DFT results

| Crystal | Case | Theory | Remark | Result |
|---|---|---|---|---|
| Cl on O's site in a stack of amorphous SiO2 between TaN(001) electrodes with 4.0 more O per nm² | 2.5 Å from the electrode's outer plane at interface 1, at a site bonded to 1 Si + 1 Ta, 8.0×10¹³ per cm² | LAK | one site in one model | electron transfer to the electrode from the defect (QTAIM/Bader), number of electrons 0.54; q<sub>B</sub>(Cl), the net Bader charge -0.80 e |
| interstitial F in a stack of amorphous HfO2 and amorphous SiO2 between TiN(001) electrodes with 1.7 more O per nm² | 1.8 Å from the electrode's outer plane at interface 1 (with the amorphous HfO2), 8.6×10¹³ per cm² | PBEsol | one site in one model | electron transfer to the electrode from the defect (QTAIM/Bader), number of electrons -0.53; q<sub>B</sub>(F), the net Bader charge -0.75 e |
| F on O's site in a stack of amorphous HfO<sub>2</sub> between Ru(0001) electrodes | 3.0 Å from the electrode's outer plane at interface 1, in the amorphous HfO2, at a site bonded to 3 Hf + 1 Ru, 10.5×10¹³ per cm² | HSE06 | one site in one model; the defect moves or rebonds away from this site; includes another atom's leaving its site; run without spin | electron transfer to the electrode from the defect (QTAIM/Bader), number of electrons 0.35; q<sub>B</sub>(F), the net Bader charge -0.82 e |
| Al on Hf's site in a stack of monoclinic HfO2(010) between TiN(001) electrodes with 7.5 more O per nm² | 3.4 Å from the electrode's outer plane at interface 1, in the monoclinic HfO2, at a site bonded to 7 O, 9.4×10¹³ per cm² | HSE06 | one site in one model; the defect moves or rebonds away from this site | electron transfer to the electrode from the defect (QTAIM/Bader), number of electrons -0.34; q<sub>B</sub>(Al), the net Bader charge 2.59 e |
| interstitial O in a stack of amorphous HfO2 between W(110) electrodes with 6.2 more O per nm² | 1.3 Å from the electrode's outer plane at interface 1, 8.8×10¹³ per cm² | LAK | one site in one model | electron transfer to the electrode from the defect (QTAIM/Bader), number of electrons -1.04; q<sub>B</sub>(O), the net Bader charge -1.19 e |
| V_O defect in the Pt(111)–m-HfO<sub>2</sub>(010)–Pt(111) sandwich | d = 2.1 Å from the electrode's outermost plane, interface 1, 2 Hf + 1 Pt coordination, 9.4×10¹³ cm^-2 | LAK | one site in one model; run without spin | electron transfer to the electrode from the defect (QTAIM/Bader), number of electrons 0.93 |
| C on O's site in a stack of monoclinic ZrO2(010) between TiN(001) electrodes with 5.5 more O per nm² | 0.8 Å from the electrode's outer plane at interface 1, at a site bonded to 1 Ti + 2 Zr, 9.2×10¹³ per cm² | r2SCAN | one site in one model; the defect moves or rebonds away from this site; includes another atom's leaving its site | electron transfer to the electrode from the defect (QTAIM/Bader), number of electrons 0.79; nearest-neighbour distance of the C atom (C–N) 1.34 angstrom; q<sub>B</sub>(C), the net Bader charge -0.36 e |
| Ti on Al's site in a stack of amorphous Al2O3 between Mo(110) electrodes with 6.2 more O per nm² | 2.3 Å from the electrode's outer plane at interface 1, at a site bonded to 5 O, 8.9×10¹³ per cm² | HSE06 | one site in one model; includes another atom's leaving its site | electron transfer to the electrode from the defect (QTAIM/Bader), number of electrons 0.23; q<sub>B</sub>(Ti), the net Bader charge 1.97 e |
| interstitial N in a stack of orthorhombic Hf0.5Zr0.5O2 between TiN(111) electrodes with 5.6 more O per nm² | distance to the outermost electrode plane 1.5 Å, interface 1, sheet density 6.3×10¹³ cm⁻² | LAK | one site in one model; the defect moves or rebonds away from this site | electron transfer to the electrode from the defect (QTAIM/Bader), number of electrons -0.41; q<sub>B</sub>(N), the net Bader charge -1.90 e |
| interstitial F in a heterostructure of monoclinic HfO<sub>2</sub>(001) between Ti<sub>3</sub>AlC(001) electrodes | distance to the outermost electrode plane 2.0 Å, interface 1, sheet density 7.5×10¹³ cm⁻² | LAK | one site in one model | electron transfer to the electrode from the defect (QTAIM/Bader), number of electrons -0.55; q<sub>B</sub>(F), the net Bader charge -0.92 e |
| O vacancy in a stack of monoclinic HfO<sub>2</sub>(001) sandwiched between TaN(001) electrodes | d = 1.9 Å from the electrode's outermost plane, interface 2, 2 Hf + 1 Ta coordination, 7.5×10¹³ cm^-2 | PBEsol | one site in one model; includes another atom's leaving its site | electron transfer to the electrode from the defect (QTAIM/Bader), number of electrons 0.88 |
| V_O in the a-SiO<sub>2</sub>/Mo(110) stack (two Mo(110) electrodes, O excess of 1.8 nm⁻²) | in the a-SiO<sub>2</sub> dielectric, 6.1 Å from the terminating plane of the electrode at interface 2, first shell of 2 Si, density per area 8.9×10¹³ cm⁻² | LAK | one site in one model; unstable Bader basins | electron transfer to the electrode from the defect (QTAIM/Bader), number of electrons -0.04 |